Simulation summary

Formula, System, Method, Remark, Result
aqueous cleavage of the Si-O bond of Si(CH3)2(OSi(CH3)3)-OSi(CH3)3 by acid hydrolysis with H3O⁺, "adduct-free direct pathway, 1 M etchant, 3 added explicit waters", r²SCAN-D4/SMD//B3LYP-D4, "this method missed its lab check; the change with temperature is unreliable; the vibrations don't confirm a saddle; probably too high, as the hydronium must stay beside the bond", log10 of the reaction rate per bond in 1/s from the Eyring equation at 80 °C with 1 M etchant -2.3; log10 of the reaction rate per bond in 1/s from the Eyring equation at 160 °C with 1 M etchant -1.3
Ge–H bond cleavage by F⁻ in the germanium cluster model GeH(GeH₃)₂–H in aqueous solution, "adduct-free direct pathway, 1 M etchant, 2 added explicit waters", PBE0-D3(BJ)/SMD//B3LYP-D4, this method missed its lab check; the change with temperature is unreliable; ωB97M-V's barriers for Ge and SiGe are far above those from measured etch rates, log10 of the reaction rate per bond in 1/s from the Eyring equation at 80 °C with 1 M etchant -12.1
aqueous cleavage of the B-O bond of B(OH)2-OSi(OH)3 (a cluster model of borosilicate glass) by F⁻ with NH4⁺, "1 M pre-complexed etchant, +3 explicit H2O, associative route", PBE0-D3(BJ)/SMD//B3LYP-D4, this method missed its lab check; the change with temperature is unreliable, log10(k_Eyring/s⁻¹) per bond at 80 °C with 1 mol/L pre-associated etchant 2.7
the aqueous oxidation of the Si-H bond of Si(SiH3)(CH3)(OH)-H (a cluster model of silicon with carbon) by HO2⁻, "3 further explicit waters, etchant at 1 mol/L, multistep oxidation", LC-ωPBE-D3(BJ)/SMD//B3LYP-D4, this method missed its lab check; the change with temperature is unreliable, log10 of the reaction rate per bond in 1/s from the Eyring equation at 80 °C with 1 M etchant -1.3
the aqueous oxidation of the Ge-Ge bond of GeH(GeH3)F-GeH3 (a cluster model of germanium) by H2O2, "3 further explicit waters, etchant at 1 mol/L, multistep oxidation", ωB97M-V/C-PCM//B3LYP-D4, this method missed its lab check; the change with temperature is unreliable; ωB97M-V's barriers for Ge and SiGe are far above those from measured etch rates, log10 of the reaction rate per bond in 1/s from the Eyring equation at 80 °C with 1 M etchant -8.7
"Si–O bond scission in Si(CH₃)(OH)₂-OSiH₃, a molecular model of low-k organosilicate glass, via acidic hydrolysis with H₃O⁺ in water", "explicit solvation by 3 further H2O, 1 mol dm⁻³ etchant, by an associative mechanism", ωB97M-V/C-PCM//B3LYP-D4, "this method missed its lab check; the change with temperature is unreliable; probably too high, as the hydronium must stay beside the bond", log10 of the reaction rate per bond in 1/s from the Eyring equation at 80 °C with 1 M etchant -1.6; log10 of the reaction rate per bond in 1/s from the Eyring equation at 160 °C with 1 M etchant -0.7
the aqueous cleavage of the Si-Si bond of SiH2(SiH3)-SiH3 (a cluster model of silicon) by NH3, "3 further explicit waters, etchant at 1 mol/L, direct path with no adduct", LC-ωPBE-D3(BJ)/SMD//B3LYP-D4, this method missed its lab check; the change with temperature is unreliable, log10 of the reaction rate per bond in 1/s from the Eyring equation at 80 °C with 1 M etchant -12.0
hydrolysis of Si(OH)₂F–OSi(OH)₃ (a cluster mimicking SiO₂) at the Si–O bond promoted by HF(aq), "explicit solvation by 3 further H2O, 1 mol dm⁻³ etchant, by an associative mechanism", r²SCAN-D4/SMD//B3LYP-D4, this method missed its lab check; the change with temperature is unreliable, log10 of the reaction rate per bond in 1/s from the Eyring equation at 80 °C with 1 M etchant 1.3
aqueous oxidation of the Ge-H bond of GeH(GeH3)2-H (a cluster model of germanium) by H2O2 with NH3, "microsolvated by 3 additional waters, 1 M etchant with its components preassociated, oxidation in a single step", PBE0-D3(BJ)/SMD//B3LYP-D4, "this method missed its lab check; the change with temperature is unreliable; B3LYP-D4 and ωB97M-V disagree, so the saddle may be misplaced; ωB97M-V's barriers for Ge and SiGe are far above those from measured etch rates", log10(k_Eyring/s⁻¹) per bond at 80 °C with 1 mol/L pre-associated etchant -7.2
Si–O cleavage reaction Si(OH)₃–OZr(OH)₃ + F⁻ in water (zirconium silicate cluster model), "explicit solvation by 3 further H2O, 1 mol dm⁻³ etchant, by an associative mechanism", ωB97M-V/C-PCM//B3LYP-D4, "this method missed its lab check; the change with temperature is unreliable; the metal has fewer neighbors than in many solids, so may react far more easily than its film; the metal may hold too few waters; forms with a further bridge, which can be much lower, were left out", log10 of the reaction rate per bond in 1/s from the Eyring equation at 80 °C with 1 M etchant 1.8
aqueous cleavage of the B-N bond of B(OH)2-NHB(NH2)2 (a cluster model of boron nitride) by HF with H3O⁺, "1 M pre-complexed etchant, +3 explicit H2O, associative route", LC-ωPBE-D3(BJ)/SMD//B3LYP-D4, this method missed its lab check; the change with temperature is unreliable, log10(k_Eyring/s⁻¹) per bond at 80 °C with 1 mol/L pre-associated etchant 6.7
aqueous cleavage of the Si-O bond of Si(OH)2-O in the ring Si(OH)2O(Si(OH)2O) (a cluster model of strained SiO2) by acid hydrolysis with H3O⁺, "explicit solvation by 3 further H2O, 1 mol dm⁻³ etchant, by an associative mechanism", PBE0-D3(BJ)/SMD//B3LYP-D4, "this method missed its lab check; the change with temperature is unreliable; the vibrations don't confirm a saddle; probably too high, as the hydronium must stay beside the bond", log10 of the reaction rate per bond in 1/s from the Eyring equation at 80 °C with 1 M etchant 4.6; log10 of the reaction rate per bond in 1/s from the Eyring equation at 160 °C with 1 M etchant 4.3